DFT results

With HISS, we obtain for the (10-11) surface plane of Ag-Cu-Al compound Ag2CuAl2 (No. 166) (thickness t = 4.9 Å) an E_vac − EF of 4.31 eV. With DFT (LDA), we obtain for the (001) surface plane of Sr-Ca-Ir compound SrCa2Ir (No. 63) (thickness t = 4.6 Å) an E_vac − EF of 1.70 eV. Calculations on the (10-11) surface of MgCrO3 (R-3) (8.2 Å film) with DFT-PBEsol yield an E_vac − EF of 3.94 eV. Calculations on a (001) slab of NiSi (nickel silicide) (~8 Å thick, outermost Ni replaced by Ti) with DFT-PBEsol yield an E_vac − EF of 4.37 eV.